1. amorphous phase of In-Ga-Zn-O with 10:1:1 cation stoichiometry, In atom (bonded to 5 O; 3.00 Å from the defect) at an O vacancy holding one H (charge -1; as H on metal; the missing O was bonded to 3 In; nearest metals In at 1.8 Å, In at 2.2 Å, In at 2.2 Å, In at 2.9 Å and In at 3.6 Å): r²SCAN (remark: not checked against measurements; a learned potential made the glass; it may ionize in a larger cell; metals trap two of the electrons, and in HSE06 such forms are almost never as stable as charge +1; without the cell's charged background, about 0.2 eV higher per unit of positive charge; with the core hole its sign may differ) initial-state In 1s binding-energy shift (relative to its element's mean in the defect-free film) -0.13 eV, initial-state In 1s binding-energy shift (relative to the same atom without the defect) -0.16 eV